Simulation summary

W₃AlC₂ [P6₃/mmc] (uniaxial strain ε = -1.6% along [0001]) was studied in DFT (PBEsol), where its average transverse strain equals 0.494 %.

Na6SbBi [P-6m2] (+1% uniaxial strain along [0001]) was studied in DFT (PBEsol), where its average transverse strain equals -0.071 %.

ScGa₂AlO₆ [R3] (uniaxial strain ε = -1.2% along [0001]) was studied in DFT (PBEsol), where its average transverse strain equals 0.268 %.

Al2O3 [R3m] (-2.4% uniaxial strain along [0001]) was studied in DFT (PBEsol), where its average transverse strain equals 0.440 %.

Cd4Hg2STe5 [P3m1] (+2% uniaxial strain along [0001]) was studied in DFT (PBE), where its average transverse strain equals -0.551 %.

Within DFT (PBEsol), V₂CN [P3̄m1] (uniaxial strain ε = -1% along [0001]) is found to have an average transverse strain of 0.287 %.

PbSn₂C₃ [P3m1] (uniaxial strain ε = -3% along [0001]) was studied in DFT (PBEsol), where its average transverse strain equals 0.558 %.

Within DFT (PBE), Li₂HfWO₆ [R3] (uniaxial strain ε = -3% along [0001]) is found to have an average transverse strain of 0.938 %.

Within r2SCAN+D3(BJ), HfSnS4 [P-3m1] (-1.6% uniaxial strain along [11-20]) is found to have an average transverse strain of 0.346 %.

10H-zinc sulfide (uniaxial strain ε = -1% along [11̄00]) was studied in DFT (PBEsol), where its average transverse strain equals 0.309 %.

Within DFT (PBE), BaSrCaMgSi₂O₈ [P3m1] (uniaxial strain ε = -3% along [0001]) is found to have an average transverse strain of 0.652 %.

Ga₂InN₃ [P3̄m1] (uniaxial strain ε = +2% along [112̄0]) was studied in DFT (PBE), where its average transverse strain equals -0.490 %.

Within DFT (PBE), LiFeC₂O₆ [R32] (uniaxial strain ε = -1.5% along [0001]) is found to have an average transverse strain of 0.147 %.

Within PBE+D3(BJ), ordered W₀.₅Mo₀.₅S₂ [R3m] (uniaxial strain ε = +2% along [112̄0]) is found to have an average transverse strain of -0.430 %.

Within DFT (PBE), Ca2TiSiO6 [P4/mmm] (-1.5% uniaxial strain along [001]) is found to have an average transverse strain of 0.375 %.

stannite-type CZTS (uniaxial strain ε = +0.8% along [001]) was studied in r2SCAN meta-GGA, where its average transverse strain equals -0.306 %.

WC-type MoN [P-6m2] (-2% uniaxial strain along [1-100]) was studied in DFT (PBEsol), where its average transverse strain equals 0.458 %.

Within DFT-LDA, Pt₂CuAl [P4/mmm] (uniaxial strain ε = -1.5% along [110]) is found to have an average transverse strain of 0.497 %.

Within DFT (PBEsol), ordered Ga₀.₅In₀.₅P₀.₅Sb₀.₅ [R3m] (uniaxial strain ε = +0.8% along [0001]) is found to have an average transverse strain of -0.162 %.

Cs₃ZnCl₅ [I4/mcm] (uniaxial strain ε = -1.5% along [110]) was studied in DFT (PBEsol), where its average transverse strain equals 0.374 %.

Within r2SCAN meta-GGA, MgCd2ZnS4 [P3m1] (+2% uniaxial strain along [1-100]) is found to have an average transverse strain of -0.673 %.

zirconium nitride (ZrN) [P6₃/mmc] (uniaxial strain ε = +0.5% along [0001]) was studied in DFT (PBEsol), where its average transverse strain equals -0.098 %.

rhombohedral aluminum carbide [R3̄m] (uniaxial strain ε = -2% along [0001]) was studied in DFT (PBE), where its average transverse strain equals 0.258 %.

ordered Hf₀.₂₅Zr₀.₇₅N [R3̄m] (uniaxial strain ε = -1.5% along [0001]) was studied in DFT (PBEsol), where its average transverse strain equals 0.455 %.

Within r2SCAN meta-GGA, AuAg₉InSn [P4mm] (uniaxial strain ε = +1% along [001]) is found to have an average transverse strain of -0.412 %.

Within DFT (PBE), titanium dioxide (TiO₂) [P3₁21] (uniaxial strain ε = +1.5% along [0001]) is found to have an average transverse strain of -0.646 %.

Within r2SCAN meta-GGA, LaBiAl₂O₆ [I4̄2m] (uniaxial strain ε = -0.5% along [001]) is found to have an average transverse strain of 0.159 %.

Within PBE+D3(BJ), NaInBr4 [P3m1] (-1.5% uniaxial strain along [11-20]) is found to have an average transverse strain of 0.542 %.

CePbGa₂O₆ [R32] (uniaxial strain ε = -2.25% along [0001]) was studied in DFT (PBE), where its average transverse strain equals 0.492 %.

zircon-type thulium vanadate (uniaxial strain ε = +2% along [110]) was studied in DFT (PBE), where its average transverse strain equals -0.778 %.

Within r2SCAN meta-GGA, Ba₃AsPO₈ [R3m] (uniaxial strain ε = +3% along [0001]) is found to have an average transverse strain of -0.774 %.

Within DFT (PBE), ordered Ga₀.₅Al₀.₅As₀.₅Sb₀.₅ [P3m1] (uniaxial strain ε = +1% along [11̄00]) is found to have an average transverse strain of -0.258 %.